DFT results

DFT (r2SCAN) predicts that orthorhombic NbPd2 [Immm] has a bulk elastic modulus of 213 GPa.
PET-OMAD-S (machine-learned potential) gives delafossite AgAlO2 [R-3m] (at 6 GPa) a bulk elastic modulus of 194 GPa.
PET-OMat-S (machine-learned potential) gives rhombohedral CsScS2 [R-3m] a bulk elastic modulus of 46 GPa.
MACE-MPA-0 (machine-learned potential) predicts that tetragonal CaMn2Si2N [I4/mmm] (remark: not the ground state) has a bulk elastic modulus of 138 GPa.
HISS gives tetragonal FrK2TaO4 [I-42m] a bulk elastic modulus of 32 GPa.
PET-OMat-S (machine-learned potential) gives Ga2AlBAs4 [P3m1] a bulk elastic modulus of 71 GPa.
MACE-MPA-0 (machine-learned potential) predicts that tetragonal Hg2SnGeP4 [I-4] has a bulk elastic modulus of 66 GPa.
DFT (PBEsol) gives trigonal Hf2Zr2CN3 [P-3m1] a bulk elastic modulus of 260 GPa.